DFT results

| crystal | method | remark | atomic exchange rate per path, adatom with surface atom, at 25 °C [s⁻¹] | atomic exchange rate per path, adatom with surface atom, at 100 °C [s⁻¹] | atomic exchange rate per path, adatom with surface atom, at 250 °C [s⁻¹] | atomic exchange rate per path, adatom with surface atom, at 400 °C [s⁻¹] |
|---|---|---|---|---|---|---|
| single Co adatom on the Cu(100) surface alloy with 25 at.% Ge in the outermost layer | transition-state theory on RPBE with r2SCAN+rVV10's prefactor | not checked against measurements; the adatom is metastable, as it's lower once it enters or rearranges the surface; the added element's arrangement is assumed; the prefactor is assumed, and may be tenfold off | 4e+09 | 1.6e+10 | 8.2e+10 | 2e+11 |
| a single Cu adatom on Al(111) with W in a quarter of its top layer | transition-state theory on PBEsol with r2SCAN+rVV10's prefactor | not checked against measurements; may be too low, as the atom has already sunk at this saddle; the adatom is metastable, as it's lower once it enters or rearranges the surface; the added element's arrangement is assumed; the prefactor is assumed, and may be tenfold off; only a scale, as the barrier is under 3 kT | 1.5e+11 | 2.5e+11 | 4.5e+11 | 6.2e+11 |